## La5TlSeS3 in Cm
PET-MAD-S 1.6 (machine-learned potential) results
E_f: -1.99 eV/atom

## rhombohedral PtAgBi6 in R-3, neutral platinum on the silver site, 32-site supercell, all Δμ = 0 relative to the elemental phases
DFT (PBEsol) results
ΔEf: -0.93 eV

## monoclinic MnSn2O2Cl2 in C2/m, two-dimensional (2D) nanosheet, 1-layer slab
HSE06 hybrid DFT results
remark: not the ground state
theoretical bandgap energy: 3.14 eV

## orthorhombic PtPd8Sn2(001) slab in Immm, thickness t = 5.9 Å
r2SCAN+SOC results
vacuum work function: 4.86 eV

## Sc2PBi in R-3m, Hf substituting for Sc, 1 in 14
vdW-DF-cx results
remark: doubtful: it includes the strain energy of another functional's geometry
energy of substitution: 0.72 eV

## tetragonal SnS(100) slab in I4/m, thickness t = 5.5 Å
MS0 results
theoretical direct band gap: 1.737 eV
expt.: bulk SnS (orthorhombic, Pnma): smallest direct gap = 1.3 eV (approximate)

## tetragonal Sr2IrAuC in P4/mmm, barium at the strontium position, 1/12 substitution
MS0 results
average DOS within approximately ±0.4 eV of the Fermi level: 0.346 states/eV per atom

## cubic MgYPt2(110) slab in Fm-3m, thickness t = 9.4 Å
SevenNet-l3i5 (machine-learned potential) results
specific surface energy: 0.79 J/m^2

## U4Te3O4 in I4/mmm
MS-B86bl results
remark: doubtful
average DOS within approximately ±0.4 eV of the Fermi level: 1.736 states/eV per atom
spin polarisation in the vicinity of the Fermi level: 98.35 %

## monoclinic TiSi3O8 in C2, neutral vacancy on the silicon sublattice (site 1 of 2), 24-atom supercell
HSE06 hybrid DFT results
theoretical width of the largest electronic gap close to EF: 2.426 eV
theoretical E_gap (HOMO-LUMO): 2.160 eV
net spin magnetization integrated over the cell: 2 μB
largest single-site spin moment (m_max): 0.729 μB

## MnP-type WP in Pnma, (110) surface, 8.4 Å film
HSE06 hybrid DFT results
remark: doubtful: it includes the strain energy of another functional's geometry
specific surface energy: 2.56 J/m^2

## cubic MgRuCoSi(110) slab in F-43m, thickness t = 12.3 Å
HSE06 hybrid DFT results
vacuum work function: 4.10 eV

## TiAgAl2 in P4mm
PET-OMat-S (machine-learned potential) results
E_f: -0.12 eV/atom

## Pt2CuAl in P4/mmm, In substituting for Cu, 25% In
DFT (PBEsol) results
average DOS within approximately ±0.4 eV of the Fermi level: 0.241 states/eV per atom

## hexagonal Al3N2As in P6_3mc, neutral vacancy on the aluminum sublattice (next to 1 N), 48-atom supercell
r2SCAN meta-GGA results
maximum displacement of a host atom from its unrelaxed position: 0.418 Å

## SrNiSn2Ge in I4mm
HSE06 hybrid DFT results
average DOS within approximately ±0.4 eV of the Fermi level: 0.266 states/eV per atom

## orthorhombic Sr2Pd5Au5 in Pmmm, silver at the gold position (12-fold site), 1/10 substitution
HSE06 hybrid DFT results
average DOS within approximately ±0.4 eV of the Fermi level: 0.244 states/eV per atom

## monoclinic Cu2HfS3(100) slab in P2_1/m, thickness t = 6.0 Å
r2SCAN+D3(BJ)-ATM results
electron affinity: 4.07 eV

## tetragonal PtCu2(001) slab in I4_1/amd, thickness t = 16.7 Å
HSE12s results
average DOS within approximately ±0.2 eV of the Fermi level: 0.252 states/eV per atom

## tetragonal VIr2Zn(110) slab in P4/mmm, thickness t = 7.9 Å
HSEsol results
remark: doubtful: it includes the strain energy of another functional's geometry
specific surface energy: 2.85 J/m^2

## tetragonal Hg2ZnTe3 in I-4m2
PBEsol+D3 results
remark: doubtful: it includes the strain energy of another functional's geometry
E_f: -0.16 eV/atom

## monoclinic SnGeS2Se2 in Cm
TM results
remark: doubtful: differences from other cells or methods may come from unequal k-meshes, smearings or other settings
harmonic mean of the directional hole effective masses: 0.596 m_0

## RuPt2CuAl2 in P-4m2, neutral Cu-on-Pt antisite, 24-atom cell
PBEsol+DMFT results
max. long-lived d moment (PM state): 0.403 μB
highest instantaneous on-site magnetic moment of the d electrons: 1.645 μB

## monoclinic Cu2Al2S3Se in C2, lead at the aluminum position, 1/8 substitution
SCAN+rVV10 results
remark: doubtful: it includes the strain energy of another functional's geometry
energy of substitution: 3.20 eV